First-principles data

Within r2SCAN meta-GGA, rhombohedral SnSb3 (R-3m, rhombohedral) (+2% uniaxial strain along [11-20], other dimensions held) is found to have a mean nearest-neighbour (NN) spacing of 2.909 Å, a shortest bond length from Sn to its first coordination sphere of 2.996 Å and a largest Sn–ligand distance in the first coordination shell of 3.361 Å.
Within DFT (PBEsol), ScIn4 (P21/m) (on the lattice of YIn4) is found to have a mean nearest-neighbour (NN) spacing of 3.168 Å and a Sc-site bond length averaged over the 12 nearest neighbours of 3.238 Å.
Within DFT (PBEsol), rhombohedral KNaSrCaI6 (R3, rhombohedral) (+2% uniaxial strain along [11-20], other dimensions held) is found to have a mean nearest-neighbour (NN) spacing of 3.181 Å, a shortest bond length from K to its first coordination sphere of 3.420 Å and a largest K–ligand distance in the first coordination shell of 3.606 Å.
Within r2SCAN meta-GGA, triclinic Ag5Al4 (P-1, triclinic) (+1.5% uniaxial strain along [001], other dimensions held) is found to have a mean nearest-neighbour (NN) spacing of 2.759 Å, a shortest bond length from Ag to its first coordination sphere of 2.742 Å and a largest Ag–ligand distance in the first coordination shell of 2.978 Å.